Relaxed structures from a DFT study of these cases:
- HfCl4 adsorbed on a full inhibitor layer of (dimethylamino)dimethyl(3,3,3-trifluoropropyl)silane (bound by SiMe2(C2H4CF3)(NMe2) → SiC6H13NF3* + CH3*; 1.3 per nm²) on bare W(110)
- the reaction HfCl4 → HfCl3* + Cl* at a full inhibitor layer of (dimethylamino)dimethyl(3,3,3-trifluoropropyl)silane (bound by SiMe2(C2H4CF3)(NMe2) → SiC6H13NF3* + CH3*; 1.3 per nm²) on bare W(110)
- HfCl4 adsorbed on a full inhibitor layer of (dimethylamino)dimethyl(3,3,3-trifluoropropyl)silane (bound by SiMe2(C2H4CF3)(NMe2) → SiC6H13NF3* + CH3*; 1.3 per nm²), less one molecule per cell, on bare W(110)
- the reaction HfCl4 → HfCl3* + Cl* at a full inhibitor layer of (dimethylamino)dimethyl(3,3,3-trifluoropropyl)silane (bound by SiMe2(C2H4CF3)(NMe2) → SiC6H13NF3* + CH3*; 1.3 per nm²), less one molecule per cell, on bare W(110)

They can include metastable forms and reference structures, such as a clean host or a free molecule. Learned potentials proposed many of the starting structures, and made any amorphous part.

A slab (C7F3H16NSiW84), relaxed in r2SCAN+rVV10 with the first 42 atoms held:
112
Lattice="12.9382 0 0 -5.9863 11.47 0 0 0 25" pbc="T T F"
W 3.862 0.273 6
W 11.586 0.819 6
W 6.373 1.365 6
W 1.159 1.912 6
W 8.883 2.458 6
W 3.669 3.004 6
W -1.545 3.55 6
W 6.179 4.096 6
W 0.965 4.643 6
W 8.69 5.189 6
W 3.476 5.735 6
W -1.738 6.281 6
W 5.986 6.827 6
W 0.772 7.374 6
W 8.497 7.92 6
W 3.283 8.466 6
W -1.931 9.012 6
W 5.793 9.558 6
W 0.579 10.104 6
W -4.635 10.651 6
W 3.09 11.197 6
W 0 0 8.235
W 7.724 0.546 8.235
W 2.51 1.092 8.235
W 10.235 1.639 8.235
W 5.021 2.185 8.235
W -0.193 2.731 8.235
W 7.531 3.277 8.235
W 2.317 3.823 8.235
W 10.042 4.37 8.235
W 4.828 4.916 8.235
W -0.386 5.462 8.235
W 7.338 6.008 8.235
W 2.124 6.554 8.235
W -3.09 7.101 8.235
W 4.635 7.647 8.235
W -0.579 8.193 8.235
W 7.145 8.739 8.235
W 1.931 9.285 8.235
W -3.283 9.832 8.235
W 4.441 10.378 8.235
W -0.772 10.924 8.235
W 3.866 0.272 10.465
W 11.591 0.825 10.481
W 6.373 1.37 10.468
W 1.157 1.91 10.478
W 8.884 2.456 10.478
W 3.668 3.002 10.47
W -1.55 3.553 10.462
W 6.18 4.1 10.478
W 0.963 4.65 10.477
W 8.69 5.184 10.47
W 3.478 5.742 10.475
W -1.726 6.295 10.477
W 5.989 6.825 10.473
W 0.78 7.383 10.487
W 8.499 7.917 10.468
W 3.286 8.459 10.469
W -1.932 9.013 10.472
W 5.796 9.56 10.465
W 0.565 10.097 10.473
W -4.63 10.657 10.481
W 3.087 11.195 10.465
W 7.714 0.544 12.623
W 10.224 1.63 12.631
W 5.008 2.193 12.625
W 7.533 3.284 12.645
W 2.346 3.853 12.599
W 10.046 4.352 12.628
W 4.843 4.925 12.644
W -0.385 5.435 12.607
W 7.344 5.999 12.638
W -3.1 7.089 12.606
W 4.653 7.659 12.618
W 7.158 8.746 12.631
W -3.288 9.822 12.623
W 4.445 10.381 12.627
W -0.788 10.934 12.609
W 2.502 1.111 12.674
W -0.168 2.731 12.675
W 2.136 6.552 12.725
W 1.936 9.295 12.653
W 6.942 11.449 12.664
W -0.592 8.189 12.794
C 0.765 1.249 14.373
H 2.258 5.727 14.742
H 1.817 1.285 14.768
H 0.304 2.195 14.768
H 0.274 0.431 14.944
Si 1.322 8.191 14.879
N -0.515 8.06 15.063
H -0.639 5.943 15.236
H -0.739 10.155 15.358
C 2.085 6.537 15.505
H -2.142 6.81 15.557
H 4.169 7.178 15.625
H -2.211 9.198 15.588
C -1.056 6.845 15.695
F 4.263 4.562 15.804
C -1.13 9.216 15.754
H 1.459 10.432 15.997
H 2.964 9.543 16.148
H 1.345 6.064 16.157
C 1.878 9.444 16.185
C 3.398 6.73 16.262
C 3.96 5.438 16.79
H -0.832 6.837 16.77
H -0.926 9.172 16.83
H 3.266 7.381 17.128
H 1.588 9.12 17.192
F 5.087 5.643 17.495
F 3.09 4.806 17.608

A slab (C7F3H16NSiW84), relaxed in r2SCAN+rVV10 with the first 42 atoms held:
112
Lattice="12.9382 0 0 -5.9863 11.47 0 0 0 25" pbc="T T F"
W 3.862 0.273 6
W 11.586 0.819 6
W 6.373 1.365 6
W 1.159 1.912 6
W 8.883 2.458 6
W 3.669 3.004 6
W -1.545 3.55 6
W 6.179 4.096 6
W 0.965 4.643 6
W 8.69 5.189 6
W 3.476 5.735 6
W -1.738 6.281 6
W 5.986 6.827 6
W 0.772 7.374 6
W 8.497 7.92 6
W 3.283 8.466 6
W -1.931 9.012 6
W 5.793 9.558 6
W 0.579 10.104 6
W -4.635 10.651 6
W 3.09 11.197 6
W 0 0 8.235
W 7.724 0.546 8.235
W 2.51 1.092 8.235
W 10.235 1.639 8.235
W 5.021 2.185 8.235
W -0.193 2.731 8.235
W 7.531 3.277 8.235
W 2.317 3.823 8.235
W 10.042 4.37 8.235
W 4.828 4.916 8.235
W -0.386 5.462 8.235
W 7.338 6.008 8.235
W 2.124 6.554 8.235
W -3.09 7.101 8.235
W 4.635 7.647 8.235
W -0.579 8.193 8.235
W 7.145 8.739 8.235
W 1.931 9.285 8.235
W -3.283 9.832 8.235
W 4.441 10.378 8.235
W -0.772 10.924 8.235
W 3.866 0.273 10.465
W 11.591 0.825 10.48
W 6.373 1.37 10.467
W 1.157 1.91 10.477
W 8.884 2.455 10.477
W 3.668 3.002 10.47
W -1.55 3.553 10.463
W 6.179 4.1 10.478
W 0.963 4.65 10.478
W 8.689 5.184 10.47
W 3.477 5.741 10.475
W -1.726 6.295 10.478
W 5.989 6.825 10.472
W 0.78 7.383 10.487
W 8.5 7.916 10.469
W 3.286 8.459 10.468
W -1.932 9.014 10.472
W 5.796 9.56 10.465
W 0.565 10.097 10.473
W -4.629 10.657 10.482
W 3.087 11.195 10.465
W 7.714 0.546 12.624
W 10.223 1.63 12.631
W 5.009 2.192 12.626
W 7.532 3.283 12.646
W 2.345 3.853 12.6
W 10.043 4.352 12.627
W 4.845 4.925 12.643
W -0.386 5.434 12.607
W 7.342 6 12.64
W -3.102 7.09 12.606
W 4.652 7.659 12.616
W 7.157 8.747 12.631
W -3.288 9.822 12.624
W 4.444 10.383 12.627
W -0.787 10.932 12.609
W 2.501 1.113 12.674
W -0.169 2.732 12.674
W 2.137 6.551 12.721
W 1.933 9.296 12.653
W 6.941 11.451 12.664
W -0.59 8.19 12.797
C 0.763 1.249 14.374
H 2.276 5.738 14.746
H 1.815 1.286 14.769
H 0.302 2.196 14.767
H 0.272 0.432 14.946
Si 1.323 8.194 14.883
N -0.512 8.04 15.064
H -0.598 5.919 15.225
H -0.771 10.127 15.373
C 2.112 6.551 15.506
H -2.116 6.759 15.553
H 4.186 7.225 15.572
H -2.223 9.143 15.608
C -1.032 6.811 15.689
F 4.291 4.592 15.764
C -1.142 9.18 15.767
H 1.422 10.432 16.012
H 2.948 9.577 16.139
H 1.391 6.075 16.179
C 3.439 6.766 16.23
C 1.865 9.452 16.189
C 4.038 5.486 16.748
H -0.805 6.799 16.764
H -0.929 9.133 16.842
H 3.32 7.419 17.096
H 1.596 9.117 17.198
F 5.202 5.71 17.383
F 3.219 4.864 17.626

A slab (C7Cl4F3H16HfNSiW84), relaxed in r2SCAN+rVV10 with the first 42 atoms held:
117
Lattice="12.9382 0 0 -5.9863 11.47 0 0 0 25" pbc="T T F"
W 3.862 0.273 6
W 11.586 0.819 6
W 6.373 1.365 6
W 1.159 1.912 6
W 8.883 2.458 6
W 3.669 3.004 6
W -1.545 3.55 6
W 6.179 4.096 6
W 0.965 4.643 6
W 8.69 5.189 6
W 3.476 5.735 6
W -1.738 6.281 6
W 5.986 6.827 6
W 0.772 7.374 6
W 8.497 7.92 6
W 3.283 8.466 6
W -1.931 9.012 6
W 5.793 9.558 6
W 0.579 10.104 6
W -4.635 10.651 6
W 3.09 11.197 6
W 0 0 8.235
W 7.724 0.546 8.235
W 2.51 1.092 8.235
W 10.235 1.639 8.235
W 5.021 2.185 8.235
W -0.193 2.731 8.235
W 7.531 3.277 8.235
W 2.317 3.823 8.235
W 10.042 4.37 8.235
W 4.828 4.916 8.235
W -0.386 5.462 8.235
W 7.338 6.008 8.235
W 2.124 6.554 8.235
W -3.09 7.101 8.235
W 4.635 7.647 8.235
W -0.579 8.193 8.235
W 7.145 8.739 8.235
W 1.931 9.285 8.235
W -3.283 9.832 8.235
W 4.441 10.378 8.235
W -0.772 10.924 8.235
W -1.541 3.546 10.439
W 3.866 0.266 10.464
W 11.585 0.82 10.484
W 6.371 1.374 10.469
W 1.16 1.906 10.472
W 8.885 2.453 10.488
W 3.668 2.995 10.468
W 6.183 4.112 10.479
W 0.965 4.654 10.474
W 8.673 5.18 10.471
W 3.481 5.74 10.469
W -1.727 6.295 10.484
W 5.985 6.822 10.469
W 0.783 7.385 10.488
W 8.495 7.908 10.472
W 3.293 8.462 10.474
W -1.934 9.009 10.472
W 5.801 9.555 10.455
W 0.566 10.1 10.474
W -4.628 10.655 10.476
W 3.087 11.198 10.485
W 7.697 0.502 12.634
W 4.995 2.181 12.601
W 2.336 3.84 12.585
W 10.068 4.346 12.633
W 4.811 4.921 12.628
W -0.372 5.437 12.612
W -3.073 7.066 12.623
W 4.624 7.672 12.599
W 7.151 8.782 12.608
W -3.285 9.801 12.615
W -0.782 10.915 12.611
W -5.976 11.463 12.646
W 2.508 1.106 12.674
W 10.262 1.688 12.659
W -0.185 2.728 12.667
W 7.504 3.311 12.723
W 7.31 6.027 12.712
W 2.136 6.552 12.736
W 1.92 9.247 12.663
W 4.443 10.362 12.66
W -0.593 8.188 12.803
C 0.764 1.25 14.375
Cl 9.463 0.354 14.568
H 2.224 5.653 14.684
H 1.824 1.273 14.758
H 0.316 2.188 14.79
H 0.28 0.425 14.94
Si 1.338 8.141 14.887
Hf 8.9 4.664 15.082
N -0.494 8.118 15.084
Cl 7.269 2.898 15.274
H -0.75 6.021 15.317
Cl 7.421 6.566 15.294
H -0.595 10.23 15.315
F 4.465 4.613 15.495
C 2.057 6.448 15.469
H -2.118 9.364 15.578
H -2.176 7.005 15.653
H 4.114 7.16 15.68
C -1.038 9.327 15.741
C -1.085 6.96 15.761
H 1.301 5.96 16.092
H 1.562 10.326 16.112
C 3.366 6.593 16.246
C 1.943 9.315 16.244
H 3.032 9.369 16.236
C 3.998 5.271 16.593
Cl 10.451 4.127 16.782
H -0.848 6.959 16.833
H -0.832 9.306 16.818
F 3.136 4.43 17.195
H 3.204 7.112 17.192
H 1.621 8.949 17.226
F 5.047 5.424 17.419
